Calculated properties

We ran rSCAN on In4 Pd1 Zn1 (P4/mmm, tetragonal) (remark: doubtful: it includes the strain energy of another functional's geometry) and found that its E_form is -0.3 eV/atom.
When Nb1 O6 Sr2 Ti1 (I4/m, tetragonal) (uniaxial strain ∥ [110]: +2%) is calculated with MACE-MPA-0 (machine-learned potential), the strain energy Es is 3.657 meV/atom and the uniaxial stress (+ tensile, − compressive) is 4.431 GPa.
We ran LDA on As1 Ir2 Sb1 Se2 (P21, monoclinic) and found that its average ε∞ is 18.30 and its polarization-averaged long-wavelength refractive index is 4.278.
When Na2AgPO4 (I-42m) is calculated with r2SCAN, the direction-averaged hole mass mh (harmonic mean) is 1.703 m_0.